Calculated properties

- isolated Zn adatom on clean β-Mo₂N(001): transition-state theory on rev-vdW-DF2 (remark: the same calculation in r2SCAN+rVV10 missed its lab check on barriers) adatom hop rate per path along the second-easiest diffusion direction at 25 °C 47 s⁻¹, adatom hop rate per path along the second-easiest diffusion direction at 100 °C 10000 s⁻¹, adatom hop rate per path along the second-easiest diffusion direction at 250 °C 4.6e+06 s⁻¹, adatom hop rate per path along the second-easiest diffusion direction at 400 °C 1.4e+08 s⁻¹
- Fe adatom on adsorbate-free, siloxane-terminated α-quartz SiO₂(0001), single-adatom limit: transition-state theory on r2SCAN+rVV10 (remark: this method missed its lab check on barriers; a lower route may have been missed; the prefactor is assumed, and may be tenfold off; only a scale, as the barrier is under 3 kT) adatom hop rate per path along the second-easiest diffusion direction at 400 °C 1.2e+12 s⁻¹
- a single Sb adatom on bare Si(100), with buckled dimers (p(2×2)): transition-state theory on PBEsol with r2SCAN+rVV10's prefactor (remark: the same calculation in r2SCAN+rVV10 missed its lab check on barriers; the search for paths was incomplete; the adatom is metastable, as it's lower once it enters or rearranges the surface; probably depends on the cell's size) adatom hop rate per path along the second-easiest diffusion direction at 25 °C 0.00013 s⁻¹, adatom hop rate per path along the second-easiest diffusion direction at 100 °C 0.21 s⁻¹, adatom hop rate per path along the second-easiest diffusion direction at 250 °C 950 s⁻¹, adatom hop rate per path along the second-easiest diffusion direction at 400 °C 100000 s⁻¹
- a single Ru adatom on bare anatase TiO2(101): transition-state theory on PBEsol (remark: the same calculation in r2SCAN+rVV10 missed its lab check on barriers; it lies within the top layers, so is no ordinary adatom; assumes that the spin changes freely along the path; the prefactor is assumed, and may be tenfold off) adatom hop rate per path along the second-easiest diffusion direction at 25 °C 1.2e-26 s⁻¹, adatom hop rate per path along the second-easiest diffusion direction at 100 °C 9.2e-19 s⁻¹, adatom hop rate per path along the second-easiest diffusion direction at 250 °C 9.5e-10 s⁻¹, adatom hop rate per path along the second-easiest diffusion direction at 400 °C 0.00010 s⁻¹